La on the Nb site (La(Nb)) in Nb3S4 (P63/m) (16.7% La doping) was studied in DFT (r2SCAN), where its density of states within about 0.4 eV of the Fermi level equals 0.393 states/eV per atom. Neutral antisite Pd on the In sublattice (Pd(In)) in PdAu4In2 (Cmmm) (simulation box of 28 atoms) was studied in DFT (r2SCAN), where its density of states within about 0.4 eV of the Fermi level equals 0.344 states/eV per atom.